Computed values

[RPBE//r2SCAN+rVV10] SiO₂(101) surface in the α-cristobalite phase with a silanol number of 4.9 OH/nm² (single silanols), etch step (*O)ZrF3 + HCl(g) → *OH + ZrClF3(g) (HCl breaking the last Zr-O back bond; once the site has reacted with 2 HF; Zr in place of the reacting Si atom; the site also has a dative bond to *OH), 1.63 nm² cell (remark: not checked against measurements): initial-state adsorption energy Ead (negative for binding) = 0.25 eV, reaction energy ΔEr (free reactants → free products) = 0.09 eV, reaction energy from separated reactants to separated products at the most favorable site found = 0.03 eV, reaction energy before product desorption (relative to isolated reactants) = 0.23 eV, desorption energy E_des of the volatile product = -0.14 eV